Calculated properties

According to HSE06 (partly with r2SCAN force constants) + T-matrix and Boltzmann transport, Ta on Ga's site in zinc-blende GaAs (F-43m) (charge +1, 1 unpaired electron, no free-carrier scattering, 1e20 defects/cm³) (remark: the same calculation in r2SCAN missed its lab check on dopants that give free carriers; the defect's scattering is probably a little low; leaves out scattering by the defect's spin or reorientation; from a small supercell, whose images affect the defect strongly; rough, as its distortion may be an artifact of one k-point; the force constants are rough) has a mean phonon-defect scattering rate from the force-constant change alone (0.5 THz) of 0.077 ns⁻¹, a mean phonon-defect scattering rate from the force-constant change alone (1 THz) of 1.9 ns⁻¹, a mean phonon-defect scattering rate from the force-constant change alone (1.5 THz) of 23 ns⁻¹, a mean phonon-defect scattering rate from the force-constant change alone (2 THz) of 69 ns⁻¹, a mean phonon-defect scattering rate from the force-constant change alone (3 THz) of 42 ns⁻¹ and a mean phonon-defect scattering rate from the force-constant change alone (4 THz) of 6.2 ns⁻¹. According to DFT (r2SCAN), a Ga atom (bonded to 4 O; 3.66 Å from the defect) at an O vacancy with one H 3.9 Å away (charge -1; as H on metal; the missing O was bonded to 1 Ga and 3 Zn; the metals nearest to the vacant site are Ga at 1.6 Å, Zn at 1.6 Å, Ga at 2.0 Å, Ga at 3.2 Å and Ga at 3.3 Å) in amorphous 1:3:2 indium-gallium-zinc oxide (remark: not checked against measurements; a learned potential made the glass; it may ionize in a larger cell; metals trap two of the electrons, and in HSE06 such forms are almost never as stable as charge +1; without the cell's charged background, about 0.2 eV higher per unit of positive charge; with the core hole its sign may differ) has an initial-state Ga 1s binding-energy shift (relative to its element's mean in the defect-free film) of 0.33 eV and an initial-state Ga 1s binding-energy shift (relative to the same atom without the defect) of 0.10 eV. At the level of a mean-field microkinetic model on optB88-vdW//rev-vdW-DF2 (worse than guessing on published processes), thermal ALD of Cu on Cu(111) from Cu(hfac)2, then H2O (doses: 10 Pa for 2 s then 100 Pa for 10 s, with 5 s purges, hfac: hexafluoroacetylacetonate) (remark: this model missed its lab check; the precursor already loosens a ligand as it lands; the model has no sink for the precursor's carbon, so any that stays limits growth; saturation is unsure, as dense layers rebuild the surface; no growth of Cu, with solid C favoured; that may be false, as this functional puts deposition too far uphill) shows a net Cu growth per cycle (100 °C) of 0.00 atoms/nm², a net Cu growth per cycle (200 °C) of 0.00 atoms/nm² and a net Cu growth per cycle (300 °C) of 0.00 atoms/nm². At the DFT (r2SCAN) level, an O atom (bonded to 1 In, 1 Ga and 1 Zn; 3.48 Å from the defect) at an O vacancy holding one H (charge -1; as H on metal; the missing O was bonded to 1 In, 1 Ga and 1 Zn; nearest metals Ga at 1.5 Å, Zn at 1.7 Å, In at 2.3 Å, Zn at 3.0 Å and Zn at 3.3 Å) in amorphous InGaZnO4 of low density (5.24 g/cm³) (remark: not checked against measurements; a learned potential made the glass; it may ionize in a larger cell; metals trap two of the electrons, and in HSE06 such forms are almost never as stable as charge +1; without the cell's charged background, about 0.2 eV higher per unit of positive charge; with the core hole its sign may differ) shows an initial-state O 1s binding-energy shift (relative to its element's mean in the defect-free film) of -0.19 eV and an initial-state O 1s binding-energy shift (relative to the same atom without the defect) of -0.05 eV. According to r2SCAN+rVV10//rev-vdW-DF2, the reaction Al(CH3CH(CH2)CH3)3Cl* → Al(CH3CH(CH2)CH3)2Cl* + CH3CH(CH2)CH3* on Al/Cu-terminated θ-CuAl2(101) (remark: this method puts whole depositions too far uphill) has a reaction energy (each species adsorbed separately) of -1.05 eV. According to r2SCAN on r2SCAN+rVV10 geometries, a surface Si atom (bonded to 3 N, and to O of the adsorbate; 0.3 Å below the adsorbate-free surface's top heavy atom) beside intact adsorbed AlMe2(OiPr) on clean β-Si$_3$N$_4$(0001) surface (adsorption density 0.67 nm⁻²) (remark: the surface is metastable, as it has a lower form; at best metastable, as a reacted form is lower) has a Bader charge of Si (ground state) of 3.08 e and a Bader charge of Si (with the core hole, counting its charge) of 3.05 e. At the rev-vdW-DF2 level, AlHI$_2$ at Al-terminated ZrAl$_3$(110) (D0₂₃ phase) (remark: this method missed its lab check) shows an adsorption energy (negative if bound) of -2.57 eV and a formation energy (against Al(s), HI(g) and H2(g)) of -4.00 eV. According to r2SCAN + a Boltzmann size-effect model, monoclinic CoGe (grain-boundary-free, perfectly rough surfaces (p = 0), orientationally averaged) (remark: not checked against measurements; its bulk resistivity comes from a calculation that missed its lab check) has a square-wire resistivity at 295 K (5 nm wide) of 75.6 μΩ cm, a square-wire resistivity at 295 K (10 nm wide) of 53.0 μΩ cm, a square-wire resistivity at 295 K (20 nm wide) of 41.6 μΩ cm and a square-wire resistivity at 295 K (50 nm wide) of 34.9 μΩ cm. According to r2SCAN+rVV10, Ti:HfO$_2$ in the antipolar Pbca phase, 6.25 cation% Ti (polar-phase (001) in-plane lattice, ε$_∥$ = 0%, this phase in its lowest-energy epitaxial orientation, single quasirandom Hf$_{30}$Ti$_2$O$_{64}$ supercell) (remark: not checked against measurements) has a shortest edge of the pseudocubic cell of 4.977 Å, a middle edge of the pseudocubic cell of 4.999 Å and a longest edge of the pseudocubic cell of 5.222 Å. At the r2SCAN+rVV10 level, an antiparallel MgBr$_2$/HfSe$_2$ heterobilayer (MgBr$_2$ on top) in AbC CbA stacking (stacking order: bottom → top, anions: uppercase, in-plane lattices: strained to match) (remark: not checked against measurements) shows an energy relative to AbC AcB stacking of 60.66 meV per unit cell, an interlayer spacing between the facing atomic planes of 3.831 Å and an electrostatic potential step (vacuum above minus below) of 82.9 mV. According to hybrid DFT (HSE06), F on N's site next to Mn on Ga's site in wurtzite GaN (P63mc) (in its lowest form at each charge) (remark: not checked against measurements) has a transition level above valence band (+1/-1) of 3.03 eV, a pressure coefficient of the transition level's height above the valence band (+1/-1) of 0 meV/GPa and a pressure coefficient of the transition level's depth below the conduction band (+1/-1) of 38 meV/GPa. At the PBE0-D3(BJ)/SMD//B3LYP-D4 level, the aqueous hydrolysis of the silicon model compound Si(SiH$_3$)F$_2$-SiH$_3$ at the Si-Si bond (in neat water with 2 additional explicit waters, associative route) (remark: this method missed its lab check; the change with temperature is unreliable) shows a log10 of the Eyring rate per bond in s⁻¹ (80 °C, in pure water) of -2.2 and a log10 of the Eyring rate per bond in s⁻¹ (160 °C, in pure water) of -1.0. At the ωB97M-V//ωB97X-D3(BJ) level, the gas-phase protolysis WBr5 + HI → WBr4I + HBr (remark: this method missed its lab check on activation energies; strong spin-orbit coupling is left out) shows an activation enthalpy at 298 K (from separated reactants, doublet path) of 22.2 kJ/mol. At the harmonic transition-state theory on RPBE//rev-vdW-DF2 level, the reaction NiCp(NO)* → Ni(NO)* + (Cp)* on Ni(111) (remark: a ligand is bound by another atom than usual; only an estimate, as no saddle converged) shows a log10 of the backward rate constant in s⁻¹ (300 °C, per site at unit coverages) of 4.6. At the r2SCAN with HSE06 band edges level, a Fe substitutional on Be in wurtzite BeO (at the chemical-potential limit giving the lowest formation energy, Δμ(Fe) = 0 eV, Δμ(Be) = -3.06 eV (elemental references)) (remark: a lower state may be missing; the defect may not keep this charge in a larger cell; an unsure finite-size correction; not checked against measurements) shows a formation energy with Fermi level at valence band top (charge +3) of -1.86 eV. According to HSE06 at r2SCAN's lattice, a defect pair of a C substitutional on O and H at an interstitial site in polar orthorhombic HfO$_2$ (Pca2$_1$) (charge +3, at a 3-fold site of O, C1 symmetry, local vibrational mode: the highest of 5, mainly a stretch of C-H) has a harmonic wavenumber of 3057 cm-1. At the r2SCAN+rVV10//rev-vdW-DF2 level, the reaction Rh(MeCp)(chd)* → Rh(cyclo[CH2CHCHCHCHCH])(MeCp)* + H* on Rh(111) precovered with 7.6 O per nm² (1.57 nm² cell, chd: 1,3-cyclohexadiene) (remark: the same calculation in rev-vdW-DF2 missed its lab check on clean surfaces' barriers; the layer has a lower arrangement that the search missed; the layer rearranges into a higher form than its reference, and a lower one may exist; the search may have missed a lower arrangement of the layer; any barrier to entering the layer is left out; the slab's lower magnetic state isn't used) shows an energy of the transition state relative to the gas-phase reactant of -0.76 eV. According to DD-r2SCAN, a S substitutional on O in ordered Hf$_{0.5}$Zr$_{0.5}$O$_2$ (Pc) (2Hf+2Zr-coordinated O site (mean 2.19 Å), net spin polarization 0 μB in the +6 charge state and 1 μB in the +5 charge state) (remark: it has rearranged away from the named sites; one charge is never the lowest (negative U); an unsure charge correction; the carrier moves to other atoms on the way, and a lower barrier may exist; a lower structure may be missing; such barriers missed their lab check, and real ones can be far lower) has a classical capture barrier from the configuration-coordinate curves (electron capture at charge +6) of 1.25 eV and a Marcus capture barrier (electron capture at charge +6) of 0.09 eV. According to r2SCAN+rVV10 with HSE06 band edges, a Ti substitutional on Bi in Bi1 Sb1 Te3 (P2/m) (chemically ordered alloy) (remark: an unsure finite-size correction; spin-orbit coupling matters here, and is left out; less sure for a partly filled d or f shell; this method missed its lab check) has a transition level above valence band (+1/0) of 0.36 eV and a transition level below conduction band (+1/0) of 0.25 eV. According to DFT (r2SCAN), W at an interstitial site in ordered In$_{0.25}$Al$_{0.75}$As (P-43m) (chemically ordered alloy) has a Bader charge of the W atom (defect charge +3) of 0.55 e, a Bader charge of the W atom (defect charge +2) of 0.22 e, a Bader charge of the W atom (defect charge +1) of -0.14 e and a Bader charge of the W atom (defect charge 0) of -0.42 e. According to DFT-PBEsol, an adsorbed Fe4 cluster on the basal plane of monolayer 1T-HfS$_2$ (most stable cluster geometry obtained, surface reaction not included) (remark: the same calculation in r2SCAN+rVV10 missed its lab check; rests on an intact structure that is metastable against reacting with the surface) has an energy to split into adsorbed clusters of 2 and 2 atoms of 0.91 eV. According to RPBE//rev-vdW-DF2, CHCCHCHCCH$_2$C on Ir(100) (remark: the same calculation in rev-vdW-DF2 missed its lab check) has a formation energy (against CH4(g) and H2(g)) of 7.63 eV. At the scalar-relativistic MP2 level, an isolated pair of neutral Lu and Pb atoms (lowest electronic state found, relative to the separate atoms) (remark: not checked against measurements; lacks spin-orbit coupling, which matters here) shows an interaction energy (1.2 Å apart) of 138.0 eV, an interaction energy (1.3 Å apart) of 91.73 eV, an interaction energy (1.4 Å apart) of 61.22 eV, an interaction energy (1.5 Å apart) of 40.83 eV, an interaction energy (1.6 Å apart) of 27.11 eV and an interaction energy (1.8 Å apart) of 11.53 eV. At the r2SCAN on HSE06 geometries level, Fe on Ga's site next to interstitial Li in β-Ga2O3 (C2/m) (charge +1, spin 5/2, on the Ga site with 6 O at a mean 2.00 Å, about C1 symmetry, nucleus: O with 2 Ga at 1.84 Å and 1 Fe at 1.95 Å, 1.95 Å from the atom with the most spin) shows a quadrupole coupling eQVzz/h of ¹⁷O of 5.62 MHz and a net spin on the atom (in its Voronoi cell) of 0.132 electrons.